Simulation summary

crystal, system, theory, remark, result
gaseous Co(tmeda), name: (tetramethylethylenediamine)cobalt, binary-encounter-Bethe (BEB) theory on G0W0 levels//ωB97X-D3(BJ), not checked against measurements; a ground state's spin is unsure, "kiz (Maxwellian, Te = 2 eV) 6.7e-15 m³/s; kiz (Maxwellian, Te = 3 eV) 2.2e-14 m³/s; kiz (Maxwellian, Te = 5 eV) 7.3e-14 m³/s; kiz (Maxwellian, Te = 10 eV) 2.6e-13 m³/s"
gaseous ReOF, name: fluorooxorhenium, binary-encounter-Bethe (BEB) theory on G0W0 levels//ωB97X-D3(BJ), not checked against measurements, "kiz (Maxwellian, Te = 2 eV) 2.9e-16 m³/s; kiz (Maxwellian, Te = 3 eV) 2e-15 m³/s; kiz (Maxwellian, Te = 5 eV) 1.2e-14 m³/s; kiz (Maxwellian, Te = 10 eV) 5.6e-14 m³/s"
gaseous GeMe3(CH2tBu), name: trimethyl(neopentyl)germane, binary-encounter-Bethe (BEB) theory on G0W0 levels//ωB97X-D3(BJ), not checked against measurements, "kiz (Maxwellian, Te = 2 eV) 5.8e-16 m³/s; kiz (Maxwellian, Te = 3 eV) 5.2e-15 m³/s; kiz (Maxwellian, Te = 5 eV) 3.7e-14 m³/s; kiz (Maxwellian, Te = 10 eV) 2e-13 m³/s"
gaseous Cr(CO)4(PMe3), name: tetracarbonyl(trimethylphosphine)chromium, binary-encounter-Bethe (BEB) theory on G0W0 levels//ωB97X-D3(BJ), not checked against measurements, "kiz (Maxwellian, Te = 2 eV) 1.3e-15 m³/s; kiz (Maxwellian, Te = 3 eV) 7.4e-15 m³/s; kiz (Maxwellian, Te = 5 eV) 4e-14 m³/s; kiz (Maxwellian, Te = 10 eV) 2e-13 m³/s"
gaseous ZnEtI, name: ethyliodozinc, binary-encounter-Bethe (BEB) theory on G0W0 levels//ωB97X-D3(BJ), not checked against measurements, "kiz (Maxwellian, Te = 2 eV) 6.1e-16 m³/s; kiz (Maxwellian, Te = 3 eV) 4.4e-15 m³/s; kiz (Maxwellian, Te = 5 eV) 2.5e-14 m³/s; kiz (Maxwellian, Te = 10 eV) 1.2e-13 m³/s"
gaseous WCl5(NCO), name: pentachloro(isocyanato)tungsten, binary-encounter-Bethe (BEB) theory on G0W0 levels//ωB97X-D3(BJ), not checked against measurements, "kiz (Maxwellian, Te = 2 eV) 4.6e-16 m³/s; kiz (Maxwellian, Te = 3 eV) 4.5e-15 m³/s; kiz (Maxwellian, Te = 5 eV) 3.3e-14 m³/s; kiz (Maxwellian, Te = 10 eV) 1.8e-13 m³/s"
gaseous AlHI, name: hydridoiodoaluminium, binary-encounter-Bethe (BEB) theory on G0W0 levels//ωB97X-D3(BJ), not checked against measurements, "kiz (Maxwellian, Te = 2 eV) 7.1e-16 m³/s; kiz (Maxwellian, Te = 3 eV) 4.6e-15 m³/s; kiz (Maxwellian, Te = 5 eV) 2.4e-14 m³/s; kiz (Maxwellian, Te = 10 eV) 9.6e-14 m³/s"
gaseous SnEt3Cl, name: chlorotriethyltin, binary-encounter-Bethe (BEB) theory on G0W0 levels//ωB97X-D3(BJ), not checked against measurements, "kiz (Maxwellian, Te = 2 eV) 6.2e-16 m³/s; kiz (Maxwellian, Te = 3 eV) 5.3e-15 m³/s; kiz (Maxwellian, Te = 5 eV) 3.6e-14 m³/s; kiz (Maxwellian, Te = 10 eV) 1.9e-13 m³/s"
gaseous MoH2F3, name: trifluorodihydridomolybdenum, binary-encounter-Bethe (BEB) theory on Hartree-Fock orbitals with an ωB97M-V threshold, not checked against measurements, "kiz (Maxwellian, Te = 2 eV) 6.2e-17 m³/s"
gaseous SnMe(OH), name: hydroxo(methyl)tin, binary-encounter-Bethe (BEB) theory on G0W0 levels//ωB97X-D3(BJ), not checked against measurements, "kiz (Maxwellian, Te = 2 eV) 4.7e-16 m³/s; kiz (Maxwellian, Te = 3 eV) 3.1e-15 m³/s; kiz (Maxwellian, Te = 5 eV) 1.7e-14 m³/s; kiz (Maxwellian, Te = 10 eV) 7.7e-14 m³/s"
gaseous FeH, name: iron monohydride, binary-encounter-Bethe (BEB) theory on Hartree-Fock orbitals with an ωB97M-V threshold, "not checked against measurements; Hartree-Fock's electronic state differs from DFT's, so it's rougher", "kiz (Maxwellian, Te = 2 eV) 7.4e-16 m³/s; kiz (Maxwellian, Te = 3 eV) 3.6e-15 m³/s; kiz (Maxwellian, Te = 5 eV) 1.4e-14 m³/s; kiz (Maxwellian, Te = 10 eV) 5e-14 m³/s"
gaseous P(NH2)(NHtBu)2, name: aminobis(tert-butylamino)phosphine, binary-encounter-Bethe (BEB) theory on G0W0 levels//ωB97X-D3(BJ), not checked against measurements, "kiz (Maxwellian, Te = 2 eV) 1.1e-15 m³/s; kiz (Maxwellian, Te = 3 eV) 8e-15 m³/s; kiz (Maxwellian, Te = 5 eV) 4.9e-14 m³/s; kiz (Maxwellian, Te = 10 eV) 2.5e-13 m³/s"
gaseous NbF5(CO), name: carbonylpentafluoroniobium, binary-encounter-Bethe (BEB) theory on G0W0 levels//ωB97X-D3(BJ), not checked against measurements, "kiz (Maxwellian, Te = 2 eV) 2.8e-17 m³/s; kiz (Maxwellian, Te = 3 eV) 5.1e-16 m³/s; kiz (Maxwellian, Te = 5 eV) 6.2e-15 m³/s; kiz (Maxwellian, Te = 10 eV) 5e-14 m³/s"
gaseous InMe2(OH2), name: aquadimethylindium, binary-encounter-Bethe (BEB) theory on G0W0 levels//ωB97X-D3(BJ), not checked against measurements, "kiz (Maxwellian, Te = 2 eV) 1.1e-15 m³/s; kiz (Maxwellian, Te = 3 eV) 5.5e-15 m³/s; kiz (Maxwellian, Te = 5 eV) 2.6e-14 m³/s; kiz (Maxwellian, Te = 10 eV) 1.1e-13 m³/s"
gaseous Si(OH)(OtBu), name: (tert-butoxo)(hydroxo)silicon, binary-encounter-Bethe (BEB) theory on G0W0 levels//ωB97X-D3(BJ), not checked against measurements, "kiz (Maxwellian, Te = 2 eV) 4e-16 m³/s; kiz (Maxwellian, Te = 3 eV) 3.4e-15 m³/s; kiz (Maxwellian, Te = 5 eV) 2.3e-14 m³/s; kiz (Maxwellian, Te = 10 eV) 1.2e-13 m³/s"
gaseous VS, name: vanadium monosulfide, binary-encounter-Bethe (BEB) theory on G0W0 levels//ωB97X-D3(BJ), not checked against measurements, "kiz (Maxwellian, Te = 2 eV) 1e-15 m³/s; kiz (Maxwellian, Te = 3 eV) 5.5e-15 m³/s; kiz (Maxwellian, Te = 5 eV) 2.5e-14 m³/s; kiz (Maxwellian, Te = 10 eV) 9.3e-14 m³/s"